DFT results

Task: estimate the r²SCAN result for Al7Ni4CoPt2 in Pm, monoclinic.
Answer: average volume per atom 12.5 Å³ per atom

Task: estimate the LDA result for a (11-20)-oriented Al4P3As surface in P3m1, trigonal (9.7 Å slab).
Answer: electron affinity χ 4.11 eV

Task: estimate the r²SCAN result for Mo2Ta2Si2BC5 in Cm, monoclinic (two dopants in close proximity).
Answer: average DOS within approximately ±0.4 eV of the Fermi level 0.459 states/eV per atom

Q: What does GW (G₀W₀@r2SCAN) give for Sb substituting for Se (next to 1 Cd, 1 Mg and 2 Zn) in MgCdZn2Se4 in Cm (1 in 16)?
A: The theoretical largest energy gap near the Fermi level is 1.063 eV and the theoretical occupied-unoccupied gap is 0.913 eV.

Task: estimate the GGA-PBEsol result for a Ge-for-Si substitution (Ge_Si) in Al6CoSi2 in P-62m, hexagonal (25% Ge doping).
Answer: average DOS within approximately ±0.4 eV of the Fermi level 0.265 states/eV per atom

Q: What does PBEsol+D3 give for Sb2S2Te in R-3m (remark: doubtful: it relaxed to a cell whose proportions differ from the given one's by over 8%; without LO-TO splitting)?
A: The maximum zone-center phonon frequency (no LO-TO splitting) is 263 1/cm.

Q: What does HSE give for a (0001)-oriented CoSr3C3N3 surface in P63/m, hexagonal (5.3 Å slab)?
A: The theoretical direct band gap is 0.983 eV.

Q: What does r2SCAN+rVV10 give for MoWS3Te in Pm, monoclinic (remark: doubtful: it includes the strain energy of another functional's geometry)?
A: The formation energy from the elements is -0.77 eV/atom.

Q: What does mBEEF give for a (100)-oriented ZnCu2Sc2 surface in P4/mbm, tetragonal (10.5 Å slab)?
A: The theoretical energy gap is 0.00 eV.

Task: estimate the HSE result for a (010)-oriented PdBa2PH surface in P21/m, monoclinic (6.6 Å slab).
Answer: electron affinity χ 1.55 eV

Q: What does r²SCAN give for a Mn-for-Ti substitution (Mn_Ti) (site 1 of 4) in Ti8CN4 in P-4m2, tetragonal (1-in-16 replacement)?
A: The average DOS within approximately ±0.4 eV of the Fermi level is 0.522 states/eV per atom, the DOS spin polarization near EF is 3.23 %, the total magnetic moment per cell is 3.228 μB and the largest local spin magnetic moment μ_spin is 3.204 μB.

Task: estimate the r²SCAN result for Fe6AlGa2B6 in C2/m.
Answer: crystallographic density Dx 6.877 g/cc, nearest-neighbor distance averaged over all atoms 2.000 angstrom, lattice parameter a 6.446 angstrom, lattice parameter b 10.91 angstrom, c-axis lattice parameter 4.088 angstrom and lattice parameter β (conventional cell) 107.9 deg

Task: estimate the r²SCAN result for a (101)-oriented SnGaMg4 surface in P4/mmm, tetragonal (11.4 Å slab).
Answer: vacuum work function 3.69 eV

Task: estimate the PET-OMAD-S (machine-learned potential) result for PbMg2Ba2Ge in Imma, orthorhombic.
Answer: compression modulus 29 GPa

Task: estimate the GGA-PBEsol result for a (11-20)-oriented AlWV surface in P3m1, trigonal (6.5 Å slab).
Answer: surface energy 2.69 J/m^2

Q: What does HSE give for a Ru-for-Bi substitution (Ru_Bi) in tetragonal zircon VBiO4 in I41/amd, tetragonal (1-in-6 replacement)?
A: The theoretical largest energy gap near the Fermi level is 2.448 eV, the theoretical occupied-unoccupied gap is 2.448 eV, the total magnetic moment per cell is 5 μB and the largest local spin magnetic moment μ_spin is 3.821 μB.

Q: What does LDA give for a (110)-oriented NiZrHf2 surface in P4/mmm, tetragonal (6.7 Å slab)?
A: The vacuum work function is 4.05 eV.

Task: estimate the r2SCAN+rVV10 result for a neutral Mo-on-Te antisite (site 2 of 4) in TaMo3S4Te4 in Pm (24-atom cell).
Answer: mean radial displacement of the defect's first coordination shell (positive outward) -0.140 angstrom and maximum displacement of a host atom from its unrelaxed position 0.148 angstrom

Task: estimate the HSE result for UOTe in P4/nmm (remark: doubtful).
Answer: average DOS within approximately ±0.4 eV of the Fermi level 0.058 states/eV per atom and DOS spin polarization near EF 36.61 %

Q: What does r²SCAN give for Si substituting for Al (site 1 of 2) in IrAl3 in Pnma (1 in 24) (remark: doubtful: it relaxed to a cell whose proportions differ from the given one's by over 8%)?
A: The ΔE_sub is 0.99 eV.

Task: estimate the DD-r2SCANH result for an In-for-Ti substitution (In_Ti) in TiAg2BaF8 in P2/m, monoclinic (1-in-4 replacement).
Answer: theoretical largest energy gap near the Fermi level 4.209 eV, theoretical occupied-unoccupied gap 1.018 eV, total magnetic moment per cell 1 μB and largest local spin magnetic moment μ_spin 0.165 μB

Task: estimate the r²SCAN result for Ta2Si3Ge in Amm2, orthorhombic.
Answer: average DOS within approximately ±0.4 eV of the Fermi level 0.262 states/eV per atom and formation energy referenced to the I4/mmm phases of TaGe2 and TaSi2 16.38 meV/atom

Q: What does r²SCAN give for a (11-20)-oriented wurtzite MnTe surface in P63mc, hexagonal (6.6 Å slab) (remark: not the ground state; doubtful: it includes the strain energy of another functional's geometry)?
A: The surface energy is 0.38 J/m^2.

Q: What does N12 give for a S-for-O substitution (S_O) (4-fold site) in Ti3O4 in I4/mmm, tetragonal (1-in-20 replacement) (remark: doubtful: it includes the strain energy of another functional's geometry)?
A: The ΔE_sub is 4.09 eV.